Crystal & Symmetry & Case & experiment & Functional & Remark & Result \\
\hline
defect chalcopyrite zinc selenogallate & - & Ag-for-Zn substitution (Ag(Zn)), 1/5 substitution & undoped ZnGa2Se4 (defect chalcopyrite, I-4): band gap = 2.2 eV (298 K, approximate) & DFT (PBEsol) & - & computed largest gap near E_F 1.368 eV; computed E_LUMO − E_HOMO 0.000 eV \\
TiTa2Ru4Al & R-3m & - & - & PET-MAD-S 1.6 (machine-learned potential) & - & G_H 92.29 GPa; VRH Young's modulus 237.8 GPa; C11 306.4 GPa; C12 122.3 GPa; C13 129.0 GPa; C33 312.7 GPa \\
rhombohedral LiSr₃Be₃B₃O₉F₄ & R3m & Cl-for-F substitution (Cl(F)) (3-fold site), 1/8 substitution & - & hybrid DFT (HSE06) & - & computed largest gap near E_F 6.691 eV; computed E_LUMO − E_HOMO 6.691 eV \\
rhombohedral MgZnAl₄O₈ & R3m & neutral Zn vacancy defect (Vac(Zn)), 56 atoms per supercell & - & DFT (r2SCAN) & - & average outward movement of the atoms coordinating the defect site 0.054 angstrom; greatest distance moved by any host atom 0.094 angstrom \\
orthorhombic BaSrGe₃ (001) & Cmcm & 10.5-Å-thick slab & - & HISS & - & electron work function 2.9 eV \\
cubic YGaF₆ & Fm-3m & - & - & HISS & - & CBM effective mass 0.60 m₀ \\
rhombohedral Ni₂CuAl₂ (11-20) & R3m & 5.3-Å-thick slab & - & HSE03 & - & computed band-gap energy 0.0 eV \\
orthorhombic Hf₂V₂C₃N & Pmmm & neutral vanadium vacancy defect (Va(V)) (next to 4 C and 2 N), 32-site supercell, all Δμ = 0 relative to the elemental phases & - & rev-vdW-DF2 & doubtful: it includes the strain energy of another functional's geometry & formation energy E_f 3.8 eV \\
tetragonal ZrVSb (001) & I4/mmm & 14.3-Å-thick slab & - & DFT (r2SCAN) & - & electron work function 3.3 eV \\
rhombohedral Ba₃Ag₂ & R-3 & Au-for-Ag substitution (Au(Ag)), 1/12 substitution & - & DFT (r2SCAN) & - & unit-cell parameter a 10.53 angstrom; lattice parameter c 19.36 angstrom; d_avg (doped site to nearest atom) 3.154 angstrom; relative change in volume per atom -0.689 % \\
orthorhombic TiMo₃S₆Se₂ & Pmm2 & - & - & HSE06+D3(BJ) & - & near-Fermi-level density of states (DOS, window half-width ≈ 0.4 eV) 0.215 states/eV per atom \\
tetragonal Hf₂Co₆B & P4/mmm & vanadium-for-Hf substitution, 1/8 substitution & - & DFT (r2SCAN) & doubtful & near-Fermi-level density of states (DOS, window half-width ≈ 0.4 eV) 0.485 states/eV per atom; near-E_F spin polarization -67.70 %; net μ_spin per cell 10.93 μ_B; largest local spin magnetic moment μ_spin 1.251 μ_B \\
CsCl-type LaAg & Pm-3m & Pd substituting for Ag, 1 in 16 & - & SG4 & - & near-Fermi-level density of states (DOS, window half-width ≈ 0.4 eV) 1.052 states/eV per atom \\
hexagonal Zr₃Ti₂Pt₃ & P6₃/mcm & neutral antisite Pt on the Zr sublattice (Pt(Zr)), 32-site supercell, all Δμ = 0 relative to the elemental phases & - & PET-MAD-S 1.6 (machine-learned potential) & - & formation energy E_f 0.2 eV \\
orthorhombic TiNb₃B₄ & Pmm2 & - & - & DFT (PBEsol) & - & near-Fermi-level density of states (DOS, window half-width ≈ 0.4 eV) 0.293 states/eV per atom \\
trigonal HfTi₂Se₆ & P-31m & nanosheet, 1-layer & - & r2SCAN+rVV10 & - & ΔH_f -1.3 eV atom⁻¹ \\
tetragonal Mg₄Ga₂N (110) & I4₁/amd & 4.5-Å-thick slab & - & DFT (PBEsol) & doubtful & near-Fermi-level density of states (DOS, window half-width ≈ 0.2 eV) 0.333 states/eV per atom \\
HfSnPtSe6 & - & neutral Se-on-Pt antisite in a sheet, 36-atom cell, from the pure elements & - & SevenNet-l3i5 (machine-learned potential) & - & formation energy E_f 1.6 eV \\
orthorhombic Pd₃Au₂Mg & Cmmm & - & - & PET-OMat-S (machine-learned potential) & - & ΔH_f -0.4 eV atom⁻¹ \\
In3Ga5P8 & Amm2 & Sn substituting for P (site 1 of 5), 1 in 16 & - & DFT (PBEsol) & doubtful & substitution energy 1.7 eV \\
rhombohedral TaNb₂C₂ (11-20) & R-3m & 9.4-Å-thick slab & - & vdW-DF3-opt1 & - & near-Fermi-level density of states (DOS, window half-width ≈ 0.2 eV) 0.622 states/eV per atom \\
tetragonal CuZrP₂ & P4/nmm & - & - & DFT (PBEsol) & - & K_0 151 GPa \\
rhombohedral MgCd₄S₂Te₃ (11-20) & R3m & 8.8-Å-thick slab & - & BEEF-vdW & doubtful: it includes the strain energy of another functional's geometry & surface energy per unit area 0.2 J/m^2 \\
MoAl2Cu3 & C2 & - & - & HISS & - & computed band-gap energy 0.0 eV \\